DFT results

## bare Ir(111) surface, band of the symmetric Si-C stretch of CH3 bonded to Si (one mode per cell) at the reacting site after the step SiHMe3 → SiMe3* + H*, computational cell 1.0 nm² in area
rev-vdW-DF2 results
remark: the product may have lower forms
⟨d⟩ of the stretching bonds: 1.891 Å

## α-cristobalite SiO2(101) with 4.9 single silanols per nm², band of the Mo-Cl stretch of Cl bonded to Mo (one mode per cell) at the reacting site after the step O-MoCl4* + AlEt3 → O-MoEtCl3* + AlEt2Cl (earlier: MoCl5 binds at O-H and loses Cl as HCl), 1.6 nm² cell
r2SCAN+rVV10 results
remark: the product may have lower forms
⟨d⟩ of the stretching bonds: 2.252 Å
bond-parallel Cartesian force constant k∥ between the two bonded atoms: 14.2 eV/Å²

## H-passivated Si(100)-2×1 surface made up of H–Si–Si–H dimers, band of the symmetric Si-O stretch of O bonded to C and Si (mixed with the skeletal bend at CH bonded to two C; the lower in wavenumber of 2 such; one mode per cell) at the reacting site after the step Si-H* + SiPh(OMe)3 → Si-SiPh(OMe)2* + MeOH, computational cell 1.2 nm² in area
rev-vdW-DF2 results
remark: the product may have lower forms
⟨d⟩ of the stretching bonds: 1.658 Å

## bare Au(111) surface, band of the antisymmetric C-H stretch of CH3 bonded to Si (6 modes per cell) at the reacting site after the step SiMe3(NMe2) → SiMe3* + NMe2*, computational cell 1.2 nm² in area
r2SCAN+rVV10 results
remark: the real surface's full reconstruction is left out; the product may have lower forms
⟨d⟩ of the stretching bonds: 1.095 Å
bond-parallel Cartesian force constant k∥ between the two bonded atoms: 30.0 eV/Å²

## bare Rh(111) surface, band of the Mo-F stretch of F bonded to Mo (one mode per cell) at the reacting site after the step MoF6 → MoF5* + F*, computational cell 1.0 nm² in area
PBEsol results
remark: the product may have lower forms
⟨d⟩ of the stretching bonds: 1.844 Å

## hydroxylated m-HfO2(-111) surface (OH coverage: 2.3 nm⁻² terminal, 2.3 nm⁻² bridging), band of the Mo-C stretch of C bonded to Mo and O (the higher in wavenumber of 2 such; one mode per cell) at the reacting site after the step Mo(CO)6 → Mo(CO)5* + CO, computational cell 1.3 nm² in area
r2SCAN+rVV10 results
remark: the product may have lower forms
⟨d⟩ of the stretching bonds: 1.977 Å
bond-parallel Cartesian force constant k∥ between the two bonded atoms: 12.6 eV/Å²
contribution of the assigned motion to the band: 62 %

## β-Si3N4(0001) with 6.0 NH2/nm² and 6.0 NH/nm², band of the symmetric N-H stretch of weakly hydrogen-bonded NH2 bonded to Hf and Si (the lower in wavenumber of 2 such; one mode per cell) at the reacting site before the step N-HfCl(NH2)2* + NH3 → N-Hf(NH2)3* + HCl (earlier: HfCl4 binds at N-H and loses Cl as HCl, then NH3 replaces the grafted group's Cl with NH2, releasing HCl (twice)), computational cell 1.5 nm² in area
PBEsol results
⟨d⟩ of the stretching bonds: 1.033 Å

## hydroxylated alpha-Al2O3 (0001) carrying 15.3 × 10¹⁴ bridging OH/cm², band of the Hf-O stretch of O bonded to two Al and Hf (mixed with the Al-O stretch of O bonded to two Al and Hf; one mode per cell) at the reacting site after the step O-H* + HfBr4 → O-HfBr3* + HBr, computational cell 1.4 nm² in area
PBEsol results
remark: the product may have lower forms
⟨d⟩ of the stretching bonds: 1.970 Å

## amorphous InGaZnO4 slab bearing 6.9 OH per square nanometer of surface, band of the O-H stretch of OH bonded to Ga (one mode per cell) at the reacting site before the step O-H* + O-AlMe2* → (O)2AlMe* + CH4 (earlier: AlMe3 monomer binds at O-H and loses Me as CH4), computational cell 1.2 nm² in area
PBEsol results
remark: one small patch, and a learned potential made the glass
⟨d⟩ of the stretching bonds: 0.973 Å

## bare Ru(0001) surface, band of the C-C stretch of CH bonded to two C and two Ru (mixed with the Ru-C stretch of C bonded to two C and four Ru; bend of CH bonded to two C and two Ru; the lower in wavenumber of 2 such; one mode per cell) at the reacting site after the step RuCp2 → C10H9Ru* + H* (RuCp2 dissociates at a C-H bond of a ring), computational cell 1.0 nm² in area
rev-vdW-DF2 results
remark: the product may have lower forms
⟨d⟩ of the stretching bonds: 1.506 Å

## NH2/H-terminated GaN(10-10) (one NH2 on each surface Ga, one H on each surface N), band of the antisymmetric Si-C stretch of CH3 bonded to Si (mixed with the rock of CH3 bonded to Si; 2 modes per cell) at the reacting site after the step N-H* + SiMe3(NMe2) → N-SiMe3* + HNMe2, computational cell 1.0 nm² in area
r2SCAN+rVV10 results
remark: the product may have lower forms
⟨d⟩ of the stretching bonds: 1.876 Å
bond-parallel Cartesian force constant k∥ between the two bonded atoms: 14.2 eV/Å²
contribution of the assigned motion to the band: 60 %

## bare Mo(110) surface, band of the C-C stretch of CH bonded to two C, Mo and Pt (mixed with the bend of CH bonded to two C and three Mo; skeletal bend at CH bonded to two C and three Mo; the lower in wavenumber of 2 such; one mode per cell) at the reacting site after the step Pt(MeCp)Me3 → Pt(MeCp)Me2* + Me*, computational cell 1.1 nm² in area
PBEsol results
remark: other bonds also changed, which the equation doesn't show; the product may have lower forms
⟨d⟩ of the stretching bonds: 1.570 Å